{"formula": "barium hafnium niobium oxide (BaHfNb2O8)", "sg": "P-3m1, no. 164", "xc": "DFT (PBEsol)", "lowest zone-center optical phonon frequency (negative if imaginary) [cm-1]": -48.43}